First-principles data

silicon (100) surface in the 2×1 reconstruction with one fluorine atom bonded to each dimer atom, C atom (in C2H5O; bonded to 3 H and C) of reacted Si(OEt)4 (split into C6H15FO3Si (with F from the slab, with no bond to the surface) and C2H5O (on Si)), coverage = 0.85/nm2 by r2SCAN ΔSCF on r2SCAN+rVV10 geometries (remark: not checked against measurements; other products may be lower) -> core-level C 1s binding-energy shift (relative to C bonded to 3 H and C in gaseous Si(OEt)4) -0.35 eV, initial-state part of the C 1s shift (relative to C bonded to 3 H and C in gaseous Si(OEt)4) 1.03 eV, final-state (screening) part of the C 1s shift (relative to C bonded to 3 H and C in gaseous Si(OEt)4) -1.38 eV
adsorbate-free W (110) facet, C atom (bonded to H and 2 C, and to W of the surface; C-C 1.48 to 1.49 Å, C-surface W 2.22 Å) of intact adsorbed Mo(C6H6)2, coverage = 0.88/nm2 by RPBE ΔSCF on r2SCAN+rVV10 geometries (remark: not checked against measurements; partly dissociated, with a bond stretched by over 18%) -> core-level C 1s binding-energy shift (relative to C bonded to H, 2 C and Mo in gaseous Mo(C6H6)2, after adding the adsorbate-free surface's work function) -1.54 eV